compound & space group & system & method & remark & result \\
\hline
TaAgGa2 & P4/mmm & - & TM & - & density of states within about 0.2 eV of the Fermi level 0.283 states/eV per atom; mean Fermi velocity 6.435 10⁵ m/s \\
Mo2Al3 & I4/mmm & at a pressure of 3 GPa & DFT-PBEsol & - & density of states within about 0.2 eV of the Fermi level 0.535 states/eV per atom \\
TaTiVMo5 & I4mm & - & DFT-r2SCAN & - & density of states within about 0.2 eV of the Fermi level 0.682 states/eV per atom \\
Ag7Cu & R-3m & -3% isotropic strain within the (0001) plane & DFT (LDA) & - & density of states within about 0.2 eV of the Fermi level 0.259 states/eV per atom \\
W3Mo2N5 & Cm & +0.5% isotropic strain within the (001) plane & DFT (LDA) & - & density of states within about 0.2 eV of the Fermi level 0.525 states/eV per atom \\
PrFe2C2 & I4/mmm & - & WC & - & density of states within about 0.2 eV of the Fermi level 1.607 states/eV per atom; spin polarisation near the Fermi level 75.78 %; largest spin moment on one atom 1.838 μB \\
LaCoSiP & P4/nmm & - & DFT-HSE06 & - & density of states within about 0.2 eV of the Fermi level 0.281 states/eV per atom; spin polarisation near the Fermi level 19.18 %; shear modulus (Hill average) 53.25 GPa; Young's modulus (Hill average) 134.8 GPa; elastic constant C11 197.1 GPa; elastic constant C12 39.21 GPa \\
In2Al3N3P2 & R3m & +1.5% uniaxial deformation along [0001] & DFT-PBEsol & - & density of states within about 0.2 eV of the Fermi level 0.129 states/eV per atom; energy relative to the unstrained cell 2.469 meV/atom; uniaxial stress, positive in tension 3.100 GPa \\
LaTiO3 & Imma & - & optB86b-vdW & - & density of states within about 0.2 eV of the Fermi level 0.462 states/eV per atom \\
Sc4RuCo3 & P4/mmm & - & rMS-RPBEl & doubtful: the k-mesh, or the interpolation on it, may be too coarse & density of states within about 0.2 eV of the Fermi level 0.334 states/eV per atom \\
NbW3Mo & Fmm2 & +3% uniaxial deformation along [010] & DFT-r2SCAN & - & density of states within about 0.2 eV of the Fermi level 0.426 states/eV per atom; uniaxial stress, positive in tension 8.679 GPa \\
Hg3SnZnTe5 & R3m & using the Pb3SnZnTe5 cell parameters & DFT-r2SCAN & doubtful: a control may not isolate what it is meant to, or may not be quite as described & density of states within about 0.2 eV of the Fermi level 0.254 states/eV per atom \\
Pt3Mn4 & R3 & at a pressure of 20 GPa & DFT-HSE06 & not the ground state & density of states within about 0.2 eV of the Fermi level 0.388 states/eV per atom; spin polarisation near the Fermi level -36.95 %; largest spin moment on one atom 4.177 μB \\
IrNiCu3Al5 & P4mm & - & r2SCAN+rVV10 & - & density of states within about 0.2 eV of the Fermi level 0.281 states/eV per atom \\
Fr2PdF5 & P4/mmm & - & MS-B86bl & - & density of states within about 0.2 eV of the Fermi level 0.072 states/eV per atom \\
CaLaPd2As2 & P-3m1 & - & DFT-HSE06 & - & density of states within about 0.2 eV of the Fermi level 0.195 states/eV per atom \\
Mn2BiSb3 & Fmm2 & - & MS1 & - & density of states within about 0.2 eV of the Fermi level 0.528 states/eV per atom; spin polarisation near the Fermi level -24.36 %; largest spin moment on one atom 3.691 μB \\
ZrRhPdCo & Pmmm & - & DFT-r2SCAN & - & density of states within about 0.2 eV of the Fermi level 0.415 states/eV per atom; mean Fermi velocity 4.775 10⁵ m/s; spin polarisation near the Fermi level -70.88 %; shear modulus (Hill average) 84.42 GPa; Young's modulus (Hill average) 219.4 GPa; largest spin moment on one atom 1.783 μB \\
cubic perovskite BaNbO3 & - & at a pressure of 12 GPa & DFT-HSE06 & - & density of states within about 0.2 eV of the Fermi level 0.164 states/eV per atom \\
ZrPd5Ag2 & I4/mmm & - & DFT-PBEsol & - & density of states within about 0.2 eV of the Fermi level 0.329 states/eV per atom \\
delafossite PdCoO2 & R-3m & -1% uniaxial deformation along [0001] & DFT-r2SCAN & - & density of states within about 0.2 eV of the Fermi level 0.118 states/eV per atom; energy relative to the unstrained cell 1.683 meV/atom; uniaxial stress, positive in tension -5.268 GPa \\
HfV2SiC4 & P3m1 & - & DFT-r2SCAN & - & density of states within about 0.2 eV of the Fermi level 0.540 states/eV per atom \\
LaLi3Al2 & P6/mmm & +0.5% uniaxial deformation along [11-20] & DFT-HSE06 & doubtful: the cells may differ in a second way, such as a distortion that only some of them made, so their differences needn't come from the stated change & density of states within about 0.2 eV of the Fermi level 0.502 states/eV per atom \\
Cr3Pt & Pm-3m & - & DFT (LDA) & - & density of states within about 0.2 eV of the Fermi level 1.175 states/eV per atom; mean Fermi velocity 4.034 10⁵ m/s \\
KHg4Bi3 & P4/mmm & -3% biaxial strain in the (001) plane & OFR2 & doubtful & density of states within about 0.2 eV of the Fermi level 0.439 states/eV per atom \\
Co3Pt2Fe3 & R-3m & - & DFT-PBEsol & - & density of states within about 0.2 eV of the Fermi level 0.989 states/eV per atom; spin polarisation near the Fermi level -69.64 %; largest spin moment on one atom 2.846 μB \\
Pd4Cu3Sn2 & C2/m & -2% biaxial strain in the (100) plane & DFT-PBEsol & - & density of states within about 0.2 eV of the Fermi level 0.288 states/eV per atom; energy relative to the unstrained cell 9.544 meV/atom; mean in-plane stress, positive in tension -5.153 GPa \\
Ba2CuO3 & Immm & +3.6% isotropic strain within the (001) plane & GAM & - & density of states within about 0.2 eV of the Fermi level 0.148 states/eV per atom; energy relative to the unstrained cell 14.31 meV/atom; mean in-plane stress, positive in tension 3.442 GPa \\
CaLaY2Te4 & P2/m & +1.6% uniaxial deformation along [001] & DFT-HSE06 & - & density of states within about 0.2 eV of the Fermi level 0.454 states/eV per atom \\
Ag2Sn & Cmcm & using the Ag2Al cell parameters & DFT-r2SCAN & - & density of states within about 0.2 eV of the Fermi level 0.205 states/eV per atom; shear modulus (Hill average) 43.06 GPa; Young's modulus (Hill average) 120.4 GPa; Poisson's ratio (Hill average) 0.398; longitudinal speed of sound in a polycrystal 4.746 km/s; transverse speed of sound in a polycrystal 1.955 km/s \\
ZrTaW2C4 & C2/m & - & optB88-vdW & - & density of states within about 0.2 eV of the Fermi level 0.245 states/eV per atom \\
Sn2GeSi & R3m & - & DFT-HSE06 & - & density of states within about 0.2 eV of the Fermi level 0.038 states/eV per atom \\